With r2SCAN on HSE06 geometries, we obtain for a Cr-on-Hf substitution in monoclinic hafnium(IV) oxide (P2_1/c, monoclinic) (charge +2, spin 1, about C1 symmetry, nucleus: O with 3 Hf at 2.05 to 2.14 Å, 5.23 Å from the atom with the most spin) (remark: a lower, rearranged state exists) a ¹⁷O quadrupolar coupling constant CQ of -1.14 MHz and a net spin within the atom's Voronoi cell of 0.111 electrons.
With r2SCAN on HSE06 geometries, we obtain for a P-on-O substitution in alpha-quartz silicon(IV) oxide (P3_221, trigonal) (charge 0, spin 1/2, about C1 symmetry, nucleus: O with 2 Si at 1.61 to 1.62 Å, 3.01 Å from the atom with the most spin) a ¹⁷O quadrupolar coupling constant CQ of -4.77 MHz and a net spin within the atom's Voronoi cell of 0.024 electrons.